hydroxylated monoclinic ZrO2(-111), with 4.5 bridging OH per nm², carrying the product of O-H* + RuCp2 → O-Ru(C5H5)* + CpH, reaction Ru(C5H5)* + H2 → RuH* + CpH, supercell area of 1.33 nm²
functional: r2SCAN+rVV10
remark: not checked against measurements; a lower path may exist; the precursor's own reaction is doubtful
activation energy from the adsorbed state: 2.15 eV
energy of the transition state with respect to the separated reactants: 2.07 eV

dissociative ionization of gaseous ReBr$_{3}$ into ReBr$_{2}$ + Br⁺ + 2 e⁻ by electron impact
functional: r2SCAN-D4//ωB97X-D3(BJ)
remark: not checked against measurements
thermodynamic threshold (T = 0 K): 14.76 eV

sublimation 1/2 Cu2(iPr-amd)2(s) → CuC8H17N2(g), molecular solid, C2/c, 4 f.u. per primitive cell
functional: rev-vdW-DF2
remark: this method missed its lab check on differences between like compounds
ΔZPE of sublimation: -8.4 kJ mol⁻¹

alpha-quartz SiO2 (space group P3221), C on Si's site next to C on Si's site, charge +1, spin 1/2, about C1 symmetry, nucleus: O with 1 Si at 1.66 Å, with the most spin
functional: PBEsol on HSE06 geometries
isotropic hyperfine interaction with the oxygen-17 nucleus: -20.6 MHz
¹⁷O anisotropic HFCC A$_{aniso}$ (A∥ = A$_{iso}$ + 2A_aniso): -121 MHz
¹⁷O quadrupole coupling constant: -14.1 MHz
∫(ρ↑ − ρ↓) dV over the atom's Voronoi cell: 0.842 electrons

clean Ru(0001) surface, reaction C3H7O* → C3H6O + H* at a full inhibitor layer of isopropanol (bound by iPrOH → C3H7O* + ½ H2; 3.8 per nm²), supercell area of 1.57 nm²
functional: rev-vdW-DF2//r2SCAN+rVV10
remark: r2SCAN+rVV10 missed its lab check on layers' densities and losses; a higher saddle may lie on the way
kinetic barrier: 0.89 eV

H$_{2}$PO$_{4}$⁻-mediated Ti–O bond scission in the TiO$_{2}$ model cluster Ti(OH)$_{3}$-OTi(OH)$_{3}$ in water, 1 M etchant, 3 more waters treated explicitly, bond from the metal to the incoming group forms first
functional: PBE0-D3(BJ)/SMD//B3LYP-D4
remark: this method missed its lab check; the metal has fewer neighbors than in many solids, so may react far more easily than its film; the metal may hold too few waters; ωB97M-V's barriers on metals are below measured ones; forms with a further bridge, which can be much lower, were left out
activation free energy at 25 °C (largest rise from the reactants or any earlier minimum): 53.3 kJ mol⁻¹
log10 of the per-bond transition state theory rate in s⁻¹ at 25 °C in 1 M etchant: 3.5

[B(OH)$_{2}$F-F]⁻ + OH⁻ reaction (B–F bond cleavage, aqueous), reactants plus 3 explicit H2O, etchant conc. 1 M, dissociative mechanism
functional: ωB97M-V/SMD//B3LYP-D4
remark: this method missed its lab check; the change with temperature is unreliable; continuum solvation is poor at so high a charge
activation free energy at 80 °C (largest rise from the reactants or any earlier minimum): 88.4 kJ mol⁻¹
log10 of the per-bond transition state theory rate in s⁻¹ at 80 °C in 1 M etchant: -0.2

aqueous Si-O bond rupture in the Si(NH$_{2}$)$_{3}$-OSiH$_{3}$ cluster model of Si oxynitride with H$_{3}$PO$_{4}$ as the etching species, 3 additional explicit water molecules, 1 M etchant, associative mechanism
functional: ωB97M-V/SMD//B3LYP-D4
remark: this method missed its lab check; in ωB97M-V/SMD it lies below a neighboring minimum, so is no barrier from that side
Gibbs free energy of TS2 (2 H transfers) relative to the separated reactants at 25 °C: 13.0 kJ mol⁻¹

reaction Cu(Me-amd)* → Cu* + Me-amd* on Cu(111), Me-amd: N,N'-dimethylacetamidinate
functional: optB88-vdW//rev-vdW-DF2
remark: this method puts whole depositions too far uphill
reaction energy for separately adsorbed reactants and products: 0.07 eV

Ga dangling bond back-bonded to three N atoms near the interface of SiO$_{2}$ on the polar faces of GaN, 0.7 Å into the GaN from interface 1, the Ga face, (0001), of GaN against SiO2, total charge +1, reaction: Ga-H + H on an anion → bare Ga + H2
functional: HISS
remark: one path at one site in one model; not checked against measurements
forward activation energy: 0.50 eV
reverse energy barrier: 0.21 eV
energy difference between final and initial states, E$_{f}$ − E$_{i}$: 0.29 eV

bare Rh(111), C atom (in C6H14NSi; bonded to 3 H and C; one of 4 alike) of reacted SiH3(NiPr2) (split into C6H14NSi (on Rh) and 3 × H (on Rh)), coverage 1.01 per nm²
functional: r2SCAN ΔSCF on r2SCAN+rVV10 geometries
remark: its lab check passed, but had no case like this; other products may be lower; the hole is probably overscreened in this small cell; a charge-transfer final state, so the main line may lie higher
C 1s core-level binding energy (CLBE, Fermi-level reference, aligned to one measured peak): 284.60 eV

diamond (C), $\mathrm{Hf_{C}}$ defect, total magnetization (μB): 0 for q = 0, 1 for q = -1
functional: HSE06
remark: such barriers missed their lab check, and real ones can be far lower
ΔE$_{b}$ for electron capture, q = 0 (classical, from potential energy curves along the configuration coordinate): 0.08 eV

C$_{5}$Cl$_{2}$La$_{4}$ (space group No. 12), structure optimized with r2SCAN, axes chosen so that a > c > b
functional: HSE06 + Boltzmann transport with a constant relaxation time
remark: the same calculation in r2SCAN missed its lab check on Hall coefficients for a constant mean free path
ordinary Hall effect (OHE) coefficient averaged over orientations at 295 K (weak field, negative for electrons): -9.40 ×10⁻¹⁰ m³/C

aqueous half-reaction [Cu(CH3S)(H2O)4]⁺ + e⁻ ⇌ [Cu(CH3S)(H2O)2] + 2 H2O, ligand, in any protonation state: methanethiolate
functional: r2SCAN-D4/SMD//B3LYP-D4 with no outer waters and a literature proton hydration energy
remark: the same calculation in ωB97M-V/SMD missed its lab check; the method's mean absolute error on like measurements is 0.26 V
standard reduction potential vs. SHE: 0.27 V

clean Ti(0001) surface, etch step Cl2(g) → 2 Cl (each on 3 Ti) (Cl2 breaking its Cl-Cl bond), cell area 1.19 nm²
functional: r2SCAN+rVV10
remark: not checked against measurements; no saddle was found; r2SCAN+rVV10's magnetism here may be an artefact
E$_{TS}$ − E$_{IS}$: 0.00 eV

an isolated pair of neutral Ar and Xe atoms, lowest electronic state found, head-on collision, by centre-of-mass energy
functional: scalar-relativistic Hartree-Fock
remark: the same calculation in r2SCAN missed its lab check on noble gases' repulsion below 80 eV
apsis of the collision at 1000 eV: 0.604 Å
apsis of the collision at 3000 eV: 0.4072 Å

monoclinic Ga$_{2}$O$_{3}$, $\mathrm{C_{O}}$-$\mathrm{C_{O}}$ pair, net charge +2, at the O lattice position having 3 Ga atoms 1.84 to 1.94 Å away
functional: r²SCAN
remark: such values missed their lab check
initial-state O 1s core-level binding energy shift relative to the pristine crystal for an atom 4.2 Å from the defect center: 0.89 eV

wurtzite-structure GaN with 4.17% of its cation sites occupied by Gd, relaxed lattice parameters and positions (zero stress), one Ga$_{46}$Gd$_{2}$N$_{48}$ SQS, no configurational averaging
functional: LDA
remark: not checked against measurements
kt²: 2.2 %

zinc-blende GeSi, $\mathrm{Ca_{Si}}$ defect
functional: HSE06
distance between Ca and its nearest neighbor Ge in the +1 charge state: 2.73 Å
Ca dopant offset from the lattice site at q = +1: 1.18 Å
distance between Ca and its nearest neighbor Ge in the 0 charge state: 2.70 Å
Ca dopant offset from the lattice site at q = 0: 1.14 Å
distance between Ca and its nearest neighbor Ge in the -1 charge state: 2.72 Å
Ca dopant offset from the lattice site at q = -1: 1.12 Å

amorphous TiO2 with 4.1 OH per nm², carrying the product of O-H* + MoF6 → O-MoF5* + HF (with that O pulled off the surface in the product's settled form), H2 adsorbed, 1.46 nm² surface unit cell, gas-phase pressure of 10 Pa
functional: transition-state theory on ωB97M-V//r2SCAN+rVV10
remark: not checked against measurements; one patch of a glass that a learned potential made; the precursor's own reaction is doubtful; the reference surface relaxed to a lower form
common logarithm of the fraction of sites occupied by the intact molecule at equilibrium at 250 °C, disregarding reactions: -6.9

the aqueous cleavage of the Ge-Ge bond of Ge(SiH3)2(OH)-GeH3 (a cluster model of SiGe) by OH⁻, 3 further explicit waters, etchant at 1 mol/L, associative path
functional: LC-ωPBE-D3(BJ)/SMD//B3LYP-D4
remark: this method missed its lab check
Gibbs free energy of the product complex relative to the separated reactants at 25 °C: 25.1 kJ mol⁻¹

amorphous InGaZnO$_{4}$ network, reaction Zn-O + HF → Zn-F + H-O of one molecule with one Zn-O bond, at one 1.99 Å bond picked for a low product, with the attacked Zn bonded to 4 O, and the leaving O to 1 Ga, 1 Zn and 1 In at angles of 100° and 116° to the bond
functional: PBE0-D3(BJ) on r2SCAN+rVV10 geometries
remark: the same calculation in r2SCAN+rVV10 missed its lab check on reaction energies; a learned potential made the glass; other bonds change too; the search is unsure in glasses with a metal; the molecule falls apart with no barrier; includes a lasting rearrangement of the glass
E(product) − E(empty glass) − E(free molecule): -1.17 eV

reaction MoH2Cp2(g) + Si2Cl6(g) + 3 H2(g) → MoSi2(s) + 2 CpH(g) + 6 HCl(g)
functional: ωB97M-V with measured sublimation enthalpies and rev-vdW-DF2's formation energy of the solid
remark: this method missed its lab check
change in enthalpy on reaction, ΔH, at 298 K: 2.58 eV

gas-phase reaction TiCl2(NH2)2 → TiCl2(NH2) + NH2
functional: ωB97M(2)//PBE0-D3(BJ)
remark: not checked against measurements
BDE at 298 K: 341.0 kJ mol⁻¹